Simulation summary

Crystal, Case, Method, Remark, Length of the jump through the saddle point [Å], Maximum displacement of any glass atom between the initial and final states of the hop [Å], "Barrier height of that single hop above the higher of its two minima, at coarser numerical settings [eV]", Energy barrier for that single jump from its lower-energy side at coarser settings [eV]
amorphous SnO2 network, "one Ar atom, at one cell's bottleneck, in a ring of 5 Sn and 5 O atoms, centred 1.63 Å from the nearest atom of the undisturbed glass, closest contact Ar to O 2.40 Å", r2SCAN+rVV10, a learned potential made the glass; bonds of the glass change, 5.7, 1.2, 0.90, 3.29